[r2SCAN+rVV10] tetragonal ordered Hg0.8Cd0.2Se [I-4m2], face: (1 1 0): mean surface energy of the equilibrium shape = 0.32 J/m², share of the equilibrium shape on its main form of face = 39 %, flatness of the equilibrium shape = 1.36, elongation of the equilibrium shape = 1, sphericity of the equilibrium shape = 0.90, formation energy of a 5 nm particle = -0.249 eV per atom